DFT results

[SevenNet-l3i5 (machine-learned potential)] L21 Co₂NiGe: formation enthalpy = -0.1 eV atom⁻¹
[PBEsol] trigonal dititanium carbide in R-3m, rhombohedral, (10-10) in-plane biaxial strain of -0.5%: electronic DOS in a window of about ±0.2 eV centered on the Fermi energy = 0.598 states/eV per atom, Fermi-surface average of v_F = 2.987 10⁵ m/s, strain energy E_s = 0.979 meV atom⁻¹, average in-plane normal stress (+ tensile, − compressive) = -1.517 GPa
[r2SCAN] cubic Ni1 Sc1 in Pm-3m, cubic, (001) in-plane biaxial strain of -1.5%: D_calc = 5.597 g/cm3, average nearest-neighbor distance = 2.714 Å, shortest bond length from Sc to its first coordination sphere = 2.714 Å, maximum first-shell Sc–neighbour separation r_max = 2.714 Å, perpendicular strain ε_⊥ along the (001) normal = 1.350 %
[PBEsol] monoclinic ordered VGe₀.₅Si₁.₅ in C2, monoclinic: formation enthalpy = -0.5 eV atom⁻¹